clean (100) surface of copper, surface Cu atom (bonded to 8 Cu, and to C of the adsorbate; 0.1 Å above the adsorbate-free surface's top heavy atom; one of 2 alike) beside the adsorbed product of the step AlMe3 → AlMe2* + Me*, surface concentration Γ = 0.99 nm⁻² by r2SCAN+rVV10 (remark: the product may have lower forms) -> d_min(Cu–Cu) 2.45 Å, maximum Cu–Cu bond length 2.56 Å, interatomic distance of the Cu-C bond (substrate to adsorbate) 2.16 Å